Task: estimate the RPBE ΔSCF on r²SCAN+rVV10 geometries result for a surface Ru atom (bonded to 9 Ru, and to Sn of the adsorbate; level with the adsorbate-free surface's top heavy atom; one of 2 alike) beside intact adsorbed Sn(NMe2)4 on clean Ru(0001) (0.99 nm⁻² coverage) (remark: its lab check passed, but had no case like this; partly dissociated, with a bond stretched by over 18%; at best metastable, as a reacted form is lower).
Answer: Ru 3d5/2 XPS peak position on a Fermi-referenced binding-energy scale calibrated with one measured line 279.56 eV and Ru 3d5/2 binding energy shift relative to the substrate peak -0.44 eV